At the r²SCAN+rVV10 shifted to the HSE06 gap level, triclinic C<sub>10</sub>H<sub>8</sub>Cl<sub>2</sub>O<sub>4</sub> (space group P-1) shows a direct optical absorption onset E<sub>onset</sub> at 1 μm⁻¹ of 4.38 eV, a calculated offset of the absorption onset above the band gap of 0.02 eV, a direct optical absorption onset E<sub>onset</sub> at 10 μm⁻¹ of 4.41 eV, a direct contribution to the absorption coefficient at 589 nm of 0.00 per μm and an ideal PCE at 0.5 μm absorber thickness (direct transitions only) of 0.0 %.
According to r²SCAN+rVV10 shifted to the HSE06 gap, monoclinic C<sub>16</sub>H<sub>8</sub>F<sub>6</sub> (space group C2/c) has a direct optical absorption onset E<sub>onset</sub> at 1 μm⁻¹ of 4.06 eV, a calculated offset of the absorption onset above the band gap of 0.00 eV, a direct optical absorption onset E<sub>onset</sub> at 10 μm⁻¹ of 4.19 eV, a direct contribution to the absorption coefficient at 589 nm of 0.00 per μm and an ideal PCE at 0.5 μm absorber thickness (direct transitions only) of 0.0 %.
According to r²SCAN+rVV10 shifted to the HSE06 gap, CdCl5RbSr (space group #15) has a direct optical absorption onset E<sub>onset</sub> at 1 μm⁻¹ of 5.58 eV, a calculated offset of the absorption onset above the band gap of 0.06 eV, a direct optical absorption onset E<sub>onset</sub> at 10 μm⁻¹ of 6.16 eV, a direct contribution to the absorption coefficient at 589 nm of 0.00 per μm and an ideal PCE at 0.5 μm absorber thickness (direct transitions only) of 0.0 %.
At the r²SCAN shifted to the HSE06 gap level, monoclinic potassium cerium vanadium oxide KCeVO<sub>5</sub> (space group C2/c) shows a direct optical absorption onset E<sub>onset</sub> at 1 μm⁻¹ of 4.27 eV, a calculated offset of the absorption onset above the band gap of 0.35 eV, a direct optical absorption onset E<sub>onset</sub> at 10 μm⁻¹ of 4.54 eV, a direct contribution to the absorption coefficient at 589 nm of 0.00 per μm and an ideal PCE at 0.5 μm absorber thickness (direct transitions only) of 0.0 %.
According to r²SCAN shifted to the HSE06 gap, Zn3P2S8 (space group P-3m1) has a direct optical absorption onset E<sub>onset</sub> at 1 μm⁻¹ of 3.49 eV, a calculated offset of the absorption onset above the band gap of 0.54 eV, a direct optical absorption onset E<sub>onset</sub> at 10 μm⁻¹ of 4.05 eV, a direct contribution to the absorption coefficient at 589 nm of 0.00 per μm and an ideal PCE at 0.5 μm absorber thickness (direct transitions only) of 1.3 %.
At the r²SCAN+rVV10 shifted to the HSE06 gap level, monoclinic C<sub>16</sub>H<sub>14</sub>K<sub>2</sub>N<sub>6</sub>O<sub>5</sub> (space group C2) shows a direct optical absorption onset E<sub>onset</sub> at 1 μm⁻¹ of 4.35 eV, a calculated offset of the absorption onset above the band gap of 0.25 eV, a direct optical absorption onset E<sub>onset</sub> at 10 μm⁻¹ of 4.35 eV, a direct contribution to the absorption coefficient at 589 nm of 0.00 per μm and an ideal PCE at 0.5 μm absorber thickness (direct transitions only) of 0.0 %.
At the r²SCAN+rVV10 shifted to the HSE06 gap level, monoclinic C<sub>6</sub>H<sub>15</sub>N<sub>3</sub>O<sub>10</sub>P<sub>2</sub> (space group P2<sub>1</sub>) shows a direct optical absorption onset E<sub>onset</sub> at 1 μm⁻¹ of 5.99 eV, a calculated offset of the absorption onset above the band gap of 0.01 eV, a direct optical absorption onset E<sub>onset</sub> at 10 μm⁻¹ of 6.00 eV, a direct contribution to the absorption coefficient at 589 nm of 0.00 per μm and an ideal PCE at 0.5 μm absorber thickness (direct transitions only) of 0.0 %.
At the r²SCAN shifted to the HSE06 gap level, monoclinic Sr<sub>2</sub>BiSbO<sub>6</sub> (space group P2<sub>1</sub>/c) shows a direct optical absorption onset E<sub>onset</sub> at 1 μm⁻¹ of 3.98 eV, a calculated offset of the absorption onset above the band gap of 0.79 eV, a direct optical absorption onset E<sub>onset</sub> at 10 μm⁻¹ of 4.06 eV, a direct contribution to the absorption coefficient at 589 nm of 0.00 per μm and an ideal PCE at 0.5 μm absorber thickness (direct transitions only) of 0.0 %.
At the r²SCAN shifted to the HSE06 gap level, wulfenite (PbMoO4) (space group I41/a) shows a direct optical absorption onset E<sub>onset</sub> at 1 μm⁻¹ of 3.89 eV, a calculated offset of the absorption onset above the band gap of 0.14 eV, a direct optical absorption onset E<sub>onset</sub> at 10 μm⁻¹ of 3.90 eV, a direct contribution to the absorption coefficient at 589 nm of 0.00 per μm and an ideal PCE at 0.5 μm absorber thickness (direct transitions only) of 0.1 %.
According to r²SCAN+U shifted to the HSE06 gap, orthorhombic calcium manganese oxide Ca<sub>3</sub>MnO<sub>4</sub> (space group Cmmm) has a direct optical absorption onset E<sub>onset</sub> at 1 μm⁻¹ of 4.95 eV, a calculated offset of the absorption onset above the band gap of 0.53 eV, a direct optical absorption onset E<sub>onset</sub> at 10 μm⁻¹ of 5.91 eV, a direct contribution to the absorption coefficient at 589 nm of 0.00 per μm and an ideal PCE at 0.5 μm absorber thickness (direct transitions only) of 0.0 %.
At the r²SCAN+U shifted to the HSE06 gap level, triclinic ZnMnSiO<sub>5</sub> (space group P-1) shows a direct optical absorption onset E<sub>onset</sub> at 1 μm⁻¹ of 3.38 eV, a calculated offset of the absorption onset above the band gap of 0.21 eV, a direct optical absorption onset E<sub>onset</sub> at 10 μm⁻¹ of 3.52 eV, a direct contribution to the absorption coefficient at 589 nm of 0.00 per μm and an ideal PCE at 0.5 μm absorber thickness (direct transitions only) of 1.7 %.
At the r²SCAN shifted to the HSE06 gap level, keatite silicon(IV) oxide shows a direct optical absorption onset E<sub>onset</sub> at 1 μm⁻¹ of 9.20 eV, a calculated offset of the absorption onset above the band gap of 1.63 eV, a direct optical absorption onset E<sub>onset</sub> at 10 μm⁻¹ of 9.52 eV, a direct contribution to the absorption coefficient at 589 nm of 0.00 per μm and an ideal PCE at 0.5 μm absorber thickness (direct transitions only) of 0.0 %.